Simulation summary

* bond scission of adsorbed AlF2 that gives AlF* and F* on iridium (111): harmonic transition-state theory on RPBE//rev-vdW-DF2 200 °C forward rate constant, log10(k/s⁻¹) -0.9, 300 °C forward rate constant, log10(k/s⁻¹) 1.4, 400 °C forward rate constant, log10(k/s⁻¹) 3.0, log10(k_rev/s⁻¹) at 300 °C, per site at unit coverages 10.8
* F loss from TiF4* to give TiF3* and F* on the Si-terminated (111) facet of C54-type TiSi2 already carrying 8.8 Si adatoms per nm², surface cell area 1.36 nm²: harmonic transition-state theory on optB88-vdW//rev-vdW-DF2 (remark: the same calculation in rev-vdW-DF2 missed its lab check on clean surfaces' barriers; DFT didn't follow the whole path; the saddle is mainly another motion than the bond's breaking) 200 °C forward rate constant, log10(k/s⁻¹) 6.0, 300 °C forward rate constant, log10(k/s⁻¹) 7.0, 400 °C forward rate constant, log10(k/s⁻¹) 7.7, log10(k_rev/s⁻¹) at 300 °C, per site at unit coverages 7.4, log10 of the reaction probability per incident gas molecule at 300 °C -5.3